According to r2SCAN+rVV10, monoclinic F₂OSi in P2₁, no. 4 has a √⟨u²⟩ per Cartesian component for Si at 298 K of 0.139 angstrom, a √⟨u²⟩ per Cartesian component for O at 298 K of 0.170 angstrom and a √⟨u²⟩ per Cartesian component for F at 298 K of 0.189 angstrom.
According to HSE06, mobile electrons in monoclinic bismuth(III) selenite in P2₁/c, no. 14 has a S at carrier concentration 1e+21 cm⁻³ and T = 600 K of -114 uV/K.
At the r2SCAN+U level, monoclinic lanthanum manganese oxide in C2/c, no. 15 shows a magnitude of the Mn quadrupole coupling constant of 6.43 MHz and a highest-frequency Mn NQR line of 1.70 MHz.
According to r2SCAN + spin-orbit coupling, tetragonal Al₂Fe₅Zn in I4/mmm, no. 139 has an orbital moment of Zn for c-axis magnetisation of -0.002 μ_B, an orbital moment of Al for c-axis magnetisation of -0.003 μ_B, an orbital magnetic moment of zinc with spins along the a axis of -0.002 μ_B and an orbital magnetic moment of aluminum with spins along the a axis of -0.002 μ_B.
According to r2SCAN, α-zirconium disulfate (for T = 300 K) has a phonon thermal conductivity (κ_ph) of 1.5 W/(m·K), an isotope-pure lattice thermal conductivity (LTC) of 1.5 W/(m·K), a phonon thermal conductivity for a grain size of 100 nm of 1.4 W/(m·K), a lattice thermal diffusivity (D_lat) of 0.67 mm²/s and an anharmonic phonon line width in % of frequency (heat-capacity-weighted average) of 3.2.
According to r2SCAN + spin-orbit coupling, orthorhombic CCrV in Fdd2, no. 43 has a m_orb(Cr) for M ∥ b of -0.005 μ_B and an orbital moment of Cr for c-axis magnetisation of -0.004 μ_B.
At the HSE06 level, the Si_Al–N_O pair in rhombohedral lanthanum aluminium oxide (remark: N_O–Si_Al(+5) may not be converged; shallow levels aren't counted) shows a max. stable charge state of 5 e.
At the r2SCAN+U level, orthorhombic FeNiO₁₂Ta₄ in Cmmm, no. 65 shows a Ni a-axis RMS displacement at 298 K of 0.071 angstrom, a b-axis RMS displacement of Ni at 298 K of 0.071 angstrom, a root-mean-square displacement of nickel along the c axis at 298 K of 0.063 angstrom, a Fe a-axis RMS displacement at 298 K of 0.074 angstrom, a b-axis RMS displacement of Fe at 298 K of 0.076 angstrom and a root-mean-square displacement of iron along the c axis at 298 K of 0.067 angstrom.
At the r2SCAN+rVV10 with HSE06 band edges level, Cdᵢ in tetragonal CdMgTe₂ in I-42d, no. 122 (under the most favorable growth conditions for the defect) (remark: further charges may be stable) shows a formation energy at the VBM for charge state +2 of -1.21 eV.
At the r2SCAN+rVV10 level, monoclinic AgInTe₃Zn in Cm, no. 8 shows a √⟨u²⟩ per Cartesian component for Ag at 0 K of 0.053 angstrom, a √⟨u²⟩ per Cartesian component for Zn at 0 K of 0.052 angstrom, a √⟨u²⟩ per Cartesian component for In at 0 K of 0.044 angstrom and a √⟨u²⟩ per Cartesian component for Te at 0 K of 0.042 angstrom.
At the r2SCAN level, cubic Fe₃ORh in Pm-3m, no. 221 shows a shear modulus of elasticity of 10.0 GPa, a modulus of elasticity of 29.4 GPa and a universal anisotropy index (5G_V/G_R + K_V/K_R − 6) of 0.94.
At the r2SCAN+rVV10 level, monoclinic AuBi₃Ni in P2₁/m, no. 11 shows an electric field gradient (EFG) V_zz at gold nuclei of -10.5 ×10²¹ V/m² and an EFG asymmetry (Au) of 0.04.
At the r2SCAN level, tetragonal AlAuBaGe₂ in I4mm, no. 107 shows an electric field gradient (EFG) V_zz at gold nuclei of -7.25 ×10²¹ V/m² and an EFG asymmetry (Au) of 0.00.
According to r2SCAN, orthorhombic Co₃Cr₈NiS₁₆ in Pmm2, no. 25 has a sulfur 3p occupation number per atom of 4.7 and an occupied S 3p band center relative to the valence band maximum of -3.45 eV.
According to HSE06 + spin-orbit coupling, holes in triclinic IrO₉P₃ in P-1, no. 2 (remark: The holes are so heavy that they may hop rather than move in bands, which the calculation assumes) has a maximum power factor per unit relaxation time (PF/τ) at room temperature of 6.3 ×10¹⁰ W/(m K² s), a maximum power factor per unit relaxation time (PF/τ) at 600 K of 5.3 ×10¹⁰ W/(m K² s) and a maximum power factor per unit relaxation time (PF/τ) at 900 K of 4.3 ×10¹⁰ W/(m K² s).
At the r2SCAN level, tetragonal Ca₄Mg₅Y in P4/mmm, no. 123 shows a Curie temperature of 53 K, a mean-field ordering temperature of 71 K, a θ_CW of 71 K and a spin-wave bandwidth of 141 meV.